Simulation summary

Ti2N2O (space group I4/mmm) by rSCAN -> theoretical bandgap 0.99 eV
Be1 K4 P2 (space group R-3m) by r²SCAN+D3(BJ)-ATM -> E_form -0.52 eV/atom
As1 P1 Ta2 (space group R3m) by MACE-MPA-0 (machine-learned potential) -> arithmetic mean of the Voigt and Reuss shear moduli 91.52 GPa, Young's modulus E in the Hill approximation 235.5 GPa, elastic constant C11 276.5 GPa, elastic constant C12 103.1 GPa, elastic constant C13 156.3 GPa, elastic constant C33 280.8 GPa
Al1 Ba1 Cd1 Pt2 (space group I-4m2), on the lattice of BaCdPt2In by HSEsol (remark: without LO-TO splitting) -> highest Γ-point phonon frequency 198 cm-1
Au1 F6 Ru1 (space group R-3) by MACE-MPA-0 (machine-learned potential) (remark: not the ground state; without LO-TO splitting) -> highest Γ-point phonon frequency 518 cm-1
I2 O2 Pb2 Sr1 (space group C2/m), +1% biaxial strain in the (001) plane by rVV10 (remark: without LO-TO splitting) -> highest Γ-point phonon frequency 388 cm-1
InGaAl2Sb4 (space group P-42m) by r2SCAN -> volumetric mass density 4.903 g/cm^3, average nearest-neighbor distance 2.696 Å, lattice constant a 6.269 Å, cell parameter along the c axis 6.252 Å, ⟨d⟩ from the Sb site to its 4 NNs 2.713 Å
Cu2 Se4 Zn1 Zr1 (space group I-42m), +4.5% shear strain between [001] and [100] by PBEsol (remark: without LO-TO splitting) -> highest Γ-point phonon frequency 262 cm-1